Calculated properties

When the reaction O-H* + HfCp2Me2 → O-Hf(C5H5)2Me* + CH4 (HfCp2Me2 = bis(cyclopentadienyl)dimethylhafnium) on native copper oxide modeled as Cu2O(100) with 5.6 bridging OH nm⁻² (1.43 nm² cell) is calculated with optB88-vdW//r2SCAN+rVV10 (remark: not checked against measurements), the energy of the adsorbed products relative to the separated reactants is -2.69 eV, the energy of the separated products relative to the separated reactants is -2.44 eV and the reaction energy for desorption of the gaseous product is 0.25 eV. We ran r2SCAN+rVV10//rev-vdW-DF2 on the surface reaction Si2H6_ads + F_ads → SiH3SiH2_ads + HF_ads on Si-terminated NbSi2(10-12) (remark: not checked against measurements) and found that its surface reaction energy ΔE, each adsorbate in its own cell is 0.51 eV. We ran RPBE//rev-vdW-DF2 on hydrogen transfer from adsorbed COH to the N-terminated ε-TaN(10-11) surface to form adsorbed CO (remark: not checked against measurements) and found that its surface reaction energy ΔE, each adsorbate in its own cell is -0.79 eV. We ran r2SCAN+rVV10//rev-vdW-DF2 on the reaction Ir(EtCp)(cod)* + O* → Ir(cod)* + cyclo[C(CH2CH3)(O)CHCHCHCH]* on Ir(111) (cod: 1,5-cyclooctadiene) (remark: this method puts whole depositions too far uphill) and found that its surface reaction energy ΔE, each adsorbate in its own cell is -2.68 eV. When Cl atom transfer from adsorbed SiCl3N(CH3)2 to the Si-terminated C54-TiSi2(111) surface, leaving SiCl2N(CH3)2* is calculated with r2SCAN+rVV10//rev-vdW-DF2 (remark: not checked against measurements), the surface reaction energy ΔE, each adsorbate in its own cell is -0.76 eV. When the reaction [C2H3O2]* + WCl5 → Cl* + [C2H3O2]WCl4* at a full inhibitor layer of acetic acid (bound by AcOH → C2H3O2* + ½ H2; 5.6 per nm²) on clean TiN (100) facet (1.78 nm² cell) is calculated with optB88-vdW//r2SCAN+rVV10 (remark: not checked against measurements; in the adsorbed product the ligand only bridges to the surface), the energy of the adsorbed products relative to the separated reactants is -0.71 eV. When the reaction Al(CH3CH(CH2)CH3)2Cl* → Al(CH3CH(CH2)CH3)2* + Cl* on Al-terminated θ-CuAl2(001) is calculated with r2SCAN+rVV10//rev-vdW-DF2 (remark: this method puts whole depositions too far uphill), the surface reaction energy ΔE, each adsorbate in its own cell is 0.43 eV. When the reaction of adsorbed H2 with adsorbed Cl to give adsorbed HCl and adsorbed H on the (100) surface of CoSi terminated by both Co and Si is calculated with optB88-vdW//rev-vdW-DF2 (remark: not checked against measurements), the surface reaction energy ΔE, each adsorbate in its own cell is 1.14 eV. We ran optB88-vdW//r2SCAN+rVV10 on the reaction AlMe3 → AlCH3* + CH3* + CH3* (in which further bonds part too; AlMe3 = trimethylaluminium) on clean (0001) surface of ruthenium (1.01 nm² cell) (remark: not checked against measurements; other bonds change too) and found that its reaction energy with the products still adsorbed and the surface annealed, referenced to the separated reactants is -2.66 eV. When SiF4* dissociation to SiF3* + F* on Si/Mo(110) with 14.3 Si atoms/nm² (1.12 nm² cell) is calculated with RPBE//rev-vdW-DF2 (remark: not checked against measurements), the surface reaction energy ΔE, each adsorbate in its own cell is 0.13 eV. We ran r2SCAN+rVV10 on the etch step *RhBr2 + *Br → RhBr3(g) (the Rh is an adatom, and takes Br from the terrace) on Rh(111) with 1.0 Br/nm² on the terrace (0.99 nm² cell) (remark: not checked against measurements; r2SCAN+rVV10's magnetism here may be an artefact) and found that its ΔE_rxn with the product adsorbed in its lowest-energy form found is 0.28 eV. When the reaction CH3C(CH3)N* → CH3C(CH2)N* + H* on Si-terminated TaSi2(10-12) is calculated with optB88-vdW//rev-vdW-DF2 (remark: not checked against measurements; the surface itself rearranges), the surface reaction energy ΔE, each adsorbate in its own cell is -0.02 eV. When the reaction AlHF2* → AlF2* + H* on Al-terminated Al3Ti(110) is calculated with RPBE//rev-vdW-DF2 (remark: this method puts whole depositions too far uphill), the surface reaction energy ΔE, each adsorbate in its own cell is 0.07 eV. We ran r2SCAN+rVV10//rev-vdW-DF2 on the surface step CH3C(CH3)CH3(ads) → CH3C(CH2)CH3(ads) + H(ads) on CsCl-structured RuSi(110) with mixed Ru/Si termination (remark: not checked against measurements) and found that its surface reaction energy ΔE, each adsorbate in its own cell is -0.11 eV. We ran rev-vdW-DF2//r2SCAN+rVV10 on the reaction Ta(NMe2)5 → C10H29N5Ta* + H* (by C-H scission; Ta(NMe2)5 = pentakis(dimethylamido)tantalum) on bare W(110) (1.13 nm² cell) (remark: not checked against measurements) and found that its reaction energy with the products still adsorbed and the surface annealed, referenced to the separated reactants is -2.91 eV. When the reaction C2H4* → 2 CH2* on Si-terminated tetragonal WSi2(112) is calculated with rev-vdW-DF2 (remark: not checked against measurements; the surface itself rearranges), the surface reaction energy ΔE, each adsorbate in its own cell is 0.13 eV.